With r2SCAN+rVV10, we obtain for the reaction O-Ni(acac)* + HCOOH → O-Ni(O2CH)* + Hacac (co-reactant's ligand exchange; following O-H* + Ni(acac)2 → O-Ni(acac)* + Hacac; the grafted Ni is bonded to one O and one OH of the surface) on hydroxylated α-cristobalite SiO2(101) with 4.9 single silanols per nm² (1.63 nm² simulation cell) a Ni-O bond length of the newly formed bond in the product of 2.00 angstrom.